First-principles data

Within r²SCAN, KPt2Sn (No. 59) is found to have a net magnetization of 0.0 μ_B/atom.